Simulation summary

a film of TeO<sub>3</sub>(01-12) on InTaO<sub>4</sub>(010) was studied in r²SCAN+rVV10 with HSE06 band edges, where its valence band offset (TeO<sub>3</sub> relative to InTaO<sub>4</sub>) equals -0.945 eV and its conduction band offset (TeO<sub>3</sub> relative to InTaO<sub>4</sub>) equals -3.16 eV.
a film of AlN(11-20) on BeSe(100), coincidence cell 2 was studied in r²SCAN+rVV10 with HSE06 band edges, where its valence band offset (AlN relative to BeSe) equals -0.842 eV and its conduction band offset (AlN relative to BeSe) equals 1.47 eV.
Within r²SCAN+rVV10 with HSE06 band edges, F-43m CdTe(110) on I-42m Cu2ZnGeS4(110) is found to have a valence band offset (CdTe relative to Cu<sub>2</sub>ZnGeS<sub>4</sub>) of 0.447 eV and a conduction band offset (CdTe relative to Cu<sub>2</sub>ZnGeS<sub>4</sub>) of 0.0766 eV.
a film of BaMoO<sub>4</sub>(001) on ZrOS(100) was studied in r²SCAN+rVV10 with HSE06 band edges, where its valence band offset (BaMoO<sub>4</sub> relative to ZrOS) equals -2.55 eV and its conduction band offset (BaMoO<sub>4</sub> relative to ZrOS) equals -0.509 eV.
Within r²SCAN+rVV10 with HSE06 band edges, a film of LiF(100) on RuP<sub>2</sub>(101) is found to have a valence band offset (LiF relative to RuP<sub>2</sub>) of -4.14 eV and a conduction band offset (LiF relative to RuP<sub>2</sub>) of 6.66 eV.
Fm-3m LiF(100) on P63/mmc LiNbO2(0001) was studied in r²SCAN+rVV10 with HSE06 band edges, where its valence band offset (LiF relative to LiNbO<sub>2</sub>) equals -6.76 eV and its conduction band offset (LiF relative to LiNbO<sub>2</sub>) equals 2.73 eV.
Within r²SCAN+rVV10 with HSE06 band edges, a film of CaO(100) on SrBi<sub>2</sub>Ta<sub>2</sub>O<sub>9</sub>(100) is found to have a valence band offset (CaO relative to SrBi<sub>2</sub>Ta<sub>2</sub>O<sub>9</sub>) of -0.0754 eV and a conduction band offset (CaO relative to SrBi<sub>2</sub>Ta<sub>2</sub>O<sub>9</sub>) of 1.50 eV.
Within r²SCAN+rVV10 with HSE06 band edges, P4/nmm AgLaOS(102) on R-3m Ba3Nb2O8(01-12) is found to have a valence band offset (AgLaOS relative to Ba<sub>3</sub>Nb<sub>2</sub>O<sub>8</sub>) of 2.67 eV and a conduction band offset (AgLaOS relative to Ba<sub>3</sub>Nb<sub>2</sub>O<sub>8</sub>) of -1.13 eV.
Within r²SCAN+rVV10 with HSE06 band edges, Pnnm FeP2(101) on Pca21 Bi2MoO6(110) is found to have a valence band offset (FeP<sub>2</sub> relative to Bi<sub>2</sub>MoO<sub>6</sub>) of 1.83 eV and a conduction band offset (FeP<sub>2</sub> relative to Bi<sub>2</sub>MoO<sub>6</sub>) of 0.399 eV.
a film of LiTaO<sub>3</sub>(11-20) on monoclinic ZrO<sub>2</sub>(110) was studied in r²SCAN+rVV10 with HSE06 band edges, where its valence band offset (LiTaO<sub>3</sub> relative to ZrO<sub>2</sub>) equals -0.484 eV and its conduction band offset (LiTaO<sub>3</sub> relative to ZrO<sub>2</sub>) equals -0.442 eV.
Within r²SCAN+rVV10 with HSE06 band edges, a film of BaF<sub>2</sub>(111) on K<sub>2</sub>PdCl<sub>6</sub>(111) is found to have a valence band offset (BaF<sub>2</sub> relative to K<sub>2</sub>PdCl<sub>6</sub>) of -1.36 eV and a conduction band offset (BaF<sub>2</sub> relative to K<sub>2</sub>PdCl<sub>6</sub>) of 5.34 eV.
Within r²SCAN+rVV10 with HSE06 band edges, a film of WO<sub>3</sub>(001) on KF(100) is found to have a valence band offset (WO<sub>3</sub> relative to KF) of -0.817 eV and a conduction band offset (WO<sub>3</sub> relative to KF) of -7.55 eV.
a film of BaS(100) on hexagonal GaN(10-10) was studied in r²SCAN+rVV10 with HSE06 band edges, where its valence band offset (BaS relative to GaN) equals 0.0462 eV and its conduction band offset (BaS relative to GaN) equals -0.0881 eV.
Within r²SCAN+rVV10 with HSE06 band edges, a film of monoclinic Ga<sub>2</sub>O<sub>3</sub>(100) on AlAs(110) is found to have a valence band offset (Ga<sub>2</sub>O<sub>3</sub> relative to AlAs) of -3.03 eV and a conduction band offset (Ga<sub>2</sub>O<sub>3</sub> relative to AlAs) of -0.845 eV.
a film of orthorhombic SrZrO<sub>3</sub>(010) on Ge(100) was studied in r²SCAN+rVV10 with HSE06 band edges, where its valence band offset (SrZrO<sub>3</sub> relative to Ge) equals -3.36 eV and its conduction band offset (SrZrO<sub>3</sub> relative to Ge) equals 1.27 eV.
Pnma CaZrO3(010) on F-43m SiGe(110), fit 2 was studied in r²SCAN+rVV10 with HSE06 band edges, where its valence band offset (CaZrO<sub>3</sub> relative to SiGe) equals -3.71 eV and its conduction band offset (CaZrO<sub>3</sub> relative to SiGe) equals 0.913 eV.
Within r²SCAN+rVV10 with HSE06 band edges, F-43m InP(110) on P63/m Ba4Ta2O9(10-10) is found to have a valence band offset (InP relative to Ba<sub>4</sub>Ta<sub>2</sub>O<sub>9</sub>) of 1.08 eV and a conduction band offset (InP relative to Ba<sub>4</sub>Ta<sub>2</sub>O<sub>9</sub>) of -3.13 eV.
Within r²SCAN+rVV10 with HSE06 band edges, a film of CsF(100) on cubic GaN(110) is found to have a valence band offset (CsF relative to GaN) of -1.50 eV and a conduction band offset (CsF relative to GaN) of 2.84 eV.
a film of V<sub>2</sub>O<sub>5</sub>(001) on RbErS<sub>2</sub>(0001) was studied in r²SCAN+rVV10 with HSE06 band edges (remark: 4f levels left out), where its valence band offset (V<sub>2</sub>O<sub>5</sub> relative to RbErS<sub>2</sub>) equals -2.22 eV and its conduction band offset (V<sub>2</sub>O<sub>5</sub> relative to RbErS<sub>2</sub>) equals -2.55 eV.
Within r²SCAN+rVV10 with HSE06 band edges, a film of CaS(100) on La<sub>2</sub>O<sub>2</sub>S(01-11) is found to have a valence band offset (CaS relative to La<sub>2</sub>O<sub>2</sub>S) of 0.389 eV and a conduction band offset (CaS relative to La<sub>2</sub>O<sub>2</sub>S) of -0.299 eV.
Within r²SCAN+rVV10 with HSE06 band edges, R-3m CdCl2(0001) on P42/mmc PtS(101) is found to have a valence band offset (CdCl<sub>2</sub> relative to PtS) of -2.77 eV and a conduction band offset (CdCl<sub>2</sub> relative to PtS) of 0.524 eV.
a film of LiF(100) on SrSnO<sub>3</sub>(010) was studied in r²SCAN+rVV10 with HSE06 band edges, where its valence band offset (LiF relative to SrSnO<sub>3</sub>) equals -3.00 eV and its conduction band offset (LiF relative to SrSnO<sub>3</sub>) equals 5.27 eV.
Within r²SCAN+rVV10 with HSE06 band edges, a film of SnO<sub>2</sub>(101) on MgB<sub>9</sub>N(0001) is found to have a valence band offset (SnO<sub>2</sub> relative to MgB<sub>9</sub>N) of -2.35 eV and a conduction band offset (SnO<sub>2</sub> relative to MgB<sub>9</sub>N) of -1.85 eV.
a film of MgCl<sub>2</sub>(0001) on MoO<sub>3</sub>(100) was studied in r²SCAN+rVV10 with HSE06 band edges, where its valence band offset (MgCl<sub>2</sub> relative to MoO<sub>3</sub>) equals 0.601 eV and its conduction band offset (MgCl<sub>2</sub> relative to MoO<sub>3</sub>) equals 4.40 eV.